DFT results

- a-InGaZnO4 (cooling rate 270 K/ps), O atom (neighbours Ga at 1.87 Å (which has 4 O), In at 2.14 Å (6 O), In at 2.25 Å (6 O), In at 2.33 Å (6 O)), defect-free, quenched sample 3, 1 eV broadening, energy scale calibrated to ZnO's measured peak: r2SCAN with a full core hole (remark: such values missed their lab check; a learned potential made the glass) X-ray absorption onset E_onset at the O K edge (0.25 Mb criterion) 532.47 eV, spectral centroid E_c of the oxygen K-edge absorption in the range 528 to 548 eV 538.22 eV, location of the 1st of 3 maxima in the O K-edge absorption cross-section 533.9 eV, energy position of oxygen K-edge XANES peak 2 of 3 537.5 eV, position of the 3rd of 3 oxygen K-edge X-ray absorption peaks 545.2 eV